Computed values

Calculations on cubic MoMn2Al [Fm-3m] ((001) plane strained biaxially by -1.5%) with DFT-PBEsol yield a theoretical band gap of 0.00 eV.

With HSE12s+SOC, we obtain for monoclinic ordered SrNiRuSi1.5Ge0.5 [C2] ((001) plane strained biaxially by -0.75%) a theoretical band gap of 0.00 eV.

With DFT-HSE06, we obtain for anatase (TiO2) (uniaxially strained by +1% along [110]) a theoretical band gap of 3.60 eV. When unstrained TiO2 (anatase, I41/amd) is measured, the band gap is 3.2 eV (bulk value).

With DFT (LDA), we obtain for orthorhombic Pb2SnS3 [Immm] (biaxially strained by +1.5% in the (010) plane, cell otherwise fixed) a theoretical band gap of 0.00 eV.

Calculations on trigonal ordered Nb0.5Ta0.5S1.5Te0.5 [P3m1] (in the NbVS3Te lattice) with HSE06+D3(BJ) yield a theoretical band gap of 0.00 eV.

Calculations on scheelite CaWO4 with AM05 yield a theoretical band gap of 4.14 eV.

With DFT-HSE06, we obtain for orthorhombic Sr2AgZn [Amm2] a theoretical band gap of 0.00 eV.

With WC, we obtain for wurtzite ZnS [P63mc] (-1% biaxial strain in the (10-10) plane) a theoretical band gap of 2.08 eV. Experiment gives unstrained ZnS (2H, P63mc) a band gap of 3.91 eV (2 K, gap at Gamma).

Calculations on CaMnF6 [R-3] (-3% uniaxial strain along [0001]) with HISS yield a theoretical band gap of 6.86 eV.

With DFT-PBEsol, we obtain for Ti5Zr [P-62m] a theoretical band gap of 0.00 eV.

With DSH, we obtain for orthorhombic Cu2ZnSiS4 [Pmn21] a theoretical band gap of 3.27 eV. In the lab, it shows a band gap of 3.25 eV (orthorhombic, wurtzite-derived).

With r²SCAN+SOC, we obtain for monoclinic Ta4Mo [C2/m] a theoretical band gap of 0.00 eV.

With HISS+SOC, we obtain for WO3 [Pm-3m] a theoretical band gap of 2.15 eV. In the lab, WO3 (P21/c) shows a band gap of 2.8 eV (approximate).

Calculations on tetragonal MgGa2GeN4 [I-42m] with DD-r²SCANH+SOC yield a theoretical band gap of 4.02 eV.

Calculations on tetragonal GaAl4N2P3 [I-4m2] ((001) plane strained biaxially by -1.6%) with DFT (LDA) yield a theoretical band gap of 0.00 eV.

Calculations on tetragonal MgAl2Se4 [I-42m] with DFT-HSE06 yield a theoretical band gap of 3.06 eV.

With DFT-HSE06, we obtain for rhombohedral ordered Mg0.2Cd0.2Zn0.6S [R3m] a theoretical band gap of 2.83 eV.

Calculations on cubic LiGaC [F-43m] with DFT-r2SCAN yield a theoretical band gap of 1.28 eV.

Calculations on rhombohedral Sr2TlInCl6 [R3] with evGW0@r²SCAN yield a theoretical band gap of 6.16 eV.

Calculations on tetragonal TaTiSi2P2 [P4mm] with DFT-r2SCAN yield a theoretical band gap of 0.00 eV.

Calculations on CsRb2KH4 [P4/mmm] (-4.5% biaxial strain in the (001) plane) with PBEsol+D3(BJ) yield a theoretical band gap of 1.70 eV.

With HSE12, we obtain for V2CrS6 [P-31m] a theoretical band gap of 0.00 eV.

Calculations on Zn2SiSeS3 [P1] with DFT-r2SCAN yield a theoretical band gap of 2.82 eV.

With DFT-HSE06, we obtain for tetragonal TbOF [P4/nmm] a theoretical band gap of 0.00 eV.

With HLE16, we obtain for orthorhombic ordered Mg0.5Cd0.25Zn0.25O [Amm2] a theoretical band gap of 3.08 eV.

With DFT (LDA), we obtain for Pb5Se4Te [R-3m] (at 8 GPa) (remark: doubtful: the gap is so narrow that the bands may be crossed or inverted) a theoretical band gap of 0.10 eV.

With mBJ, we obtain for tetragonal Al2S2Te [I41md] (in the Ga2S2Te lattice) a theoretical band gap of 3.39 eV.

Calculations on tetragonal Sc2PtAg [P4/mmm] (in the Sc2NiAg lattice) with HSE12s yield a theoretical band gap of 0.00 eV.

With WC, we obtain for Co2AlGe2 [P-3m1] (-2% biaxial strain in the (0001) plane) a theoretical band gap of 0.00 eV.

With DFT-PBEsol, we obtain for rhombohedral B3AlAsSb3 [R3m] (in the B3AlPSb3 lattice) a theoretical band gap of 0.00 eV.

With DFT-PBEsol, we obtain for Fr2CuAgTiTe4 [C222] a theoretical band gap of 0.97 eV.

Calculations on Na2Rh [Fm-3m] (at 3 GPa) with DFT-PBEsol yield a theoretical band gap of 0.00 eV.